Computed values

crystal	space group	case	method	result
Ga₀.₅Co₀.₅Pt₃	#221	randomly mixed alloy	DFT (r2SCAN)	mean absolute spin magnetic moment within Co atomic spheres 2.38 μB; mean absolute spin magnetic moment within Pt atomic spheres 0.19 μB
Sr₀.₂₅Ca₀.₇₅V₄O₉	#85	randomly mixed alloy	r2SCAN+U	mean absolute spin magnetic moment within V atomic spheres 0.70 μB